DFT results

formula & functional & remark & energy of the segregated solute minus that at its most stable site in bulk Cu [eV] \\
\hline
As diffusion along the Σ5 (210)[001] symmetric tilt grain boundary in fcc Cu & DFT (PBEsol) & the same calculation in r2SCAN missed its lab check & -0.65 \\